Computed values

| Crystal | Space group | Method | Fröhlich scattering fraction for electrons in the impurity-free crystal at 900 K [%] | AMSET n-type PF_best/PF_worst at 900 K and the optimal doping for the best axis | (S²σ)_max along the best-performing axis (n-type, T = 900 K, AMSET) [μW/(cm K²)] | Electrical conductivity at an electron concentration of 10¹⁹ cm⁻³ and 900 K (AMSET) [S/cm] | Electron mobility at n = 10¹⁹ cm⁻³ and 900 K (AMSET) [cm²/Vs] |
|---|---|---|---|---|---|---|---|
| B₂AsP | I4̄2d | AMSET without the carriers' screening of phonons (r2SCAN's bands fitted to HSE06's, with spin-orbit coupling) | 22 | 1.1 | 144.2 | 250 | 156 |
| La₂BaO₄ | Fd3̄m | AMSET without the carriers' screening of phonons (r2SCAN's bands fitted to HSE06's, with spin-orbit coupling) | 100 | 1.0 | 4.4 | 7 | 4 |